{"compound": "polar Pca2_1 ZrO₂(001) slab between the (110) faces of two molybdenum electrodes shorted together", "system": "8 cation planes thick, bcc Mo strained to fit the film, abrupt single-domain model, polarization counted from cubic fluorite, with 1/2 O added and 1/2 H added for each outermost cation at its top interface, polarized toward the top interface", "method": "PBEsol with a finer k-mesh on r²SCAN+rVV10 geometries", "remark": "not checked against measurements; includes any change in the interface's reconstruction", "interface hydroxylation energy vs. O₂ and H₂ at 0 K, without corrections [eV per OH added]": -4.61}